Computed values

Crystal; Space group; Method; Bulk modulus K [GPa]
MnVO4; Cmcm, orthorhombic; r2SCAN; 106
Na3Ag2In9; Immm, orthorhombic; r2SCAN; 37
GaTiOF5; P1, triclinic; r2SCAN; 29
Y4PdZn; F-43m, cubic; r2SCAN; 58
Mg3In2S6; R3, rhombohedral; r2SCAN+rVV10; 39
Nd5O4(TeO3)2Cl3; C2/m, monoclinic; r2SCAN+rVV10; 66
ScZrPt6; P4/mmm, tetragonal; r2SCAN; 230
HoCrTeO6; P-31c, trigonal; r2SCAN+U+rVV10; 172
TiNb5; Cmmm, orthorhombic; r2SCAN; 162
cuspidine-type Nd4Al2O9; -; r2SCAN; 128
CdSbS2Br; C2/m, monoclinic; r2SCAN+rVV10; 40
Nb3Bi; Pm-3n, cubic; r2SCAN; 168
CuPdO2; Pmmm, orthorhombic; r2SCAN; 174
Ga4SnSb2Te; I-42m, tetragonal; r2SCAN+rVV10; 51
Ti2TcIn; P4/mmm, tetragonal; r2SCAN; 147
ZrCl; R-3m, rhombohedral; r2SCAN+D4; 37